Formula; Space group; Method; Self-consistent anisotropy field in PBE [T]; Self-consistent magnetic hardness κ in PBE; Self-consistent bound on the energy product in PBE [kJ/m³]; Magnetisation μ0M in PBE [T]
Bi1 Co2 Te1; P-6m2, hexagonal; PBE; 37.2; 7.13; 27; 0.37